Calculated properties

With r2SCANh, of the electrons alone, at long wavelengths, we obtain for chalcopyrite AgGaS2 (I-42d) a birefringence of 0.057 and an index of refraction of 2.407. As measured, it has a size of the birefringence of 0.054 (at 10600 nm) and a refractive index of 2.4 (chalcopyrite).
Calculations on tetragonal ordered Ge0.75Si0.25 (P-4m2) with r2SCANh, of the electrons alone, at long wavelengths yield a birefringence of 0.005 and an index of refraction of 3.683.
Calculations on BaMgF4 (Cmc21) with r2SCAN, of the electrons alone, at long wavelengths yield a birefringence of 0.027 and an index of refraction of 1.500. In the lab, it shows a refractive index of 1.439 (at 1060 nm, least principal value).
With r2SCANh, of the electrons alone, at long wavelengths, we obtain for Ca2Nb2O7 (Cmcm) a birefringence of 0.088 and an index of refraction of 2.076. In the lab, Ca2Nb2O7 (P21) shows a refractive index of 2.16 (single crystal, middle principal value).
With r2SCANh, of the electrons alone, at long wavelengths, we obtain for Sc2TiO5 (Cmc21) a birefringence of 0.036 and an index of refraction of 2.037.
Calculations on trigonal K2Ga4O7 (P-31m) with PBE0, of the electrons alone, at long wavelengths yield a birefringence of 0.043 and an index of refraction of 1.819.
With r2SCAN, of the electrons alone, at long wavelengths, we obtain for NbCoSn (F-43m) a birefringence of 0.000 and an index of refraction of 4.686.
Calculations on Li5NbO5 (C2/m) with r2SCANh, of the electrons alone, at long wavelengths yield a birefringence of 0.087 and an index of refraction of 1.860.
With B3LYP, of the electrons alone, at long wavelengths, we obtain for tetragonal ordered Ga0.5Al0.5P (P-4m2) a birefringence of 0.006 and an index of refraction of 2.842.
Calculations on rhombohedral Ba2Hf7O16 (R-3) with HSE06, of the electrons alone, at long wavelengths yield a birefringence of 0.041 and an index of refraction of 2.027.
With HSEsol, of the electrons alone, at long wavelengths, we obtain for MgHgCd2Se4 (I-42m) a birefringence of 0.012 and an index of refraction of 2.491.
With HSEsol, of the electrons alone, at long wavelengths, we obtain for monoclinic LaGaTe2 (P21/m) a birefringence of 0.352 and an index of refraction of 3.707.
Calculations on orthorhombic Mg2VN3 (Cmc21) with r2SCAN, of the electrons alone, at long wavelengths yield a birefringence of 0.109 and an index of refraction of 2.385.
With HSE06, of the electrons alone, at long wavelengths, we obtain for rutile GeO2 (P42/mnm) a birefringence of 0.084 and an index of refraction of 1.958. Experiment gives it a refractive index of 2.016 (crystalline, 6-coordinated Ge, at 589 nm, mean over crystal directions if anisotropic). Experiment gives GeO2 (hexagonal, P3121) a size of the birefringence of 0.04.
With HSEsol, of the electrons alone, at long wavelengths, we obtain for Ca5Se4S (I-4m2) a birefringence of 0.035 and an index of refraction of 2.084.
Calculations on orthorhombic ordered GaSe0.5S0.5 (Pnma) with r2SCAN, of the electrons alone, at long wavelengths yield a birefringence of 0.336 and an index of refraction of 2.504.
With r2SCANh, of the electrons alone, at long wavelengths, we obtain for bixbyite In2O3 (Ia-3) a birefringence of 0.000 and an index of refraction of 2.014. In the lab, In2O3 (Ia-3) shows a refractive index of 1.95 (at 1250 nm).
With r2SCANh, of the electrons alone, at long wavelengths, we obtain for orthorhombic BaZr2O5 (Pnma) a birefringence of 0.011 and an index of refraction of 1.951.
Calculations on triclinic Sc11Nb3O24 (P1) with HSE06, of the electrons alone, at long wavelengths yield a birefringence of 0.053 and an index of refraction of 2.104.
Calculations on rhombohedral Mg3MoO6 (R-3) with r2SCAN, of the electrons alone, at long wavelengths yield a birefringence of 0.050 and an index of refraction of 2.076.
With r2SCAN0, of the electrons alone, at long wavelengths, we obtain for pyrite-type magnesium ditelluride a birefringence of 0.000 and an index of refraction of 2.719.
Calculations on rhombohedral CaNi(CO3)2 (R-3) with HSE06, on the structure from r2SCAN+U, of the electrons alone, at long wavelengths yield a birefringence of 0.207 and an index of refraction of 1.704.
With r2SCANh, of the electrons alone, at long wavelengths, we obtain for monoclinic CaMg2Ga2N4 (Cm) a birefringence of 0.064 and an index of refraction of 2.266.
Calculations on scandium aluminate perovskite (Pnma) with r2SCAN0, of the electrons alone, at long wavelengths yield a birefringence of 0.044 and an index of refraction of 1.926.